{"formula": "ordered GaTe0.25Se0.25S0.5", "case": "ultrathin sheet", "xc": "LDA", "remark": "doubtful: it includes the strain energy of another functional's geometry", "mixing energy relative to isostructural Ga2SeS and Ga2TeS sheets [meV atom⁻¹]": 2.546}